Task: estimate the r2SCAN meta-GGA result for an interstitial Ni in fluorinated silica glass (SiOF) containing 7% F (charge state 0, averaged over cells) (remark: the glass is a bond-switching model).
Answer: Bader charge of Ni (at the transition state of migration) 0.20 e, net spin moment (at the transition state of migration) 0.0 μB, distance from Ni to its nearest atom (at the transition state of migration) 1.87 Å and strain energy of the glass (at the transition state of migration) 1.16 eV

Task: estimate the r2SCAN meta-GGA result for an Ni atom inserted into amorphous HfSiO4 (in the +2 charge state, mean over the most stable site of each cell) (remark: a learned potential made the glass).
Answer: Bader charge of Ni 1.34 e and net spin moment 2 μB

Task: estimate the r2SCAN meta-GGA result for an extra Ni atom in amorphous Ta3N5 (charge +2, mean over cells' lowest sites) (remark: a learned potential made the glass).
Answer: Bader charge of Ni 1.00 e and net spin moment 1 μB

Q: What does r2SCAN meta-GGA give for an Ni atom inserted into amorphous Y2O3 (charge state +1, averaged over cells) (remark: a learned potential made the glass)?
A: The Bader charge of Ni (at the transition state of migration) is 0.60 e, the net spin moment (at the transition state of migration) is 1 μB, the distance from Ni to its nearest atom (at the transition state of migration) is 1.83 Å and the strain energy of the glass (at the transition state of migration) is 0.07 eV.

Q: What does r2SCAN on r2SCAN+rVV10 geometries give for a Ni atom (in HNiS; bonded to S, and to 2 O of the surface) of the adsorbed product of the step O-Ni(C5H5)* + H2S → O-Ni(SH)* + CpH (earlier: NiCp2 binds at O-H and loses Cp as CpH) on (101) face of alpha-cristobalite SiO2 carrying 4.9 hydroxyls per square nanometre as single silanols (adsorption density 0.61 nm⁻²) (remark: the product may have lower forms; less sure, as electrons probably drifted into a level that the hole pulls down)?
A: The Bader charge of Ni (with the core hole, counting its charge) is 0.91 e, the local spin moment of Ni (with the core hole) is 0.42 μB and the adsorbate's gain of Bader electrons with the core hole (which overstates the charge transfer) is 0.57.

Task: estimate the r2SCAN meta-GGA result for an Ni atom inserted into amorphous MgAl2O4 (in the +3 charge state, mean over the most stable site of each cell) (remark: a learned potential made the glass; charge or spin leaves the guest in some cells).
Answer: Bader charge of Ni 1.34 e and net spin moment 3 μB

Q: What does r2SCAN meta-GGA give for an Ni atom inserted into amorphous WO3 (charge state +2, averaged over cells) (remark: a learned potential made the glass)?
A: The Bader charge of Ni (at the start of migration) is 1.44 e, the net spin moment (at the start of migration) is 2 μB, the distance from Ni to its nearest atom (at the start of migration) is 1.92 Å and the strain energy of the glass (at the start of migration) is 1.59 eV.

Task: estimate the r2SCAN meta-GGA result for Al3Ni2 [#164] (D5₁₃ structure).
Answer: Bader charge of Ni (on the site beside 8 Al and 3 Ni) -2.66 e, Bader charge of Al (on the site beside 6 Ni and 6 Al) 1.83 e and Bader charge of Al (on the site beside 5 Ni and 6 Al) 1.74 e